DFT results

Task: estimate the LDA result for the (010) surface of Ga5AlP4As2 in Cm (5.8 Å film).
Answer: IP 5.65 eV

Task: estimate the r²SCAN result for Ca₄SmB₃O₁₀ in Cm.
Answer: maximum local spin moment 4.824 μB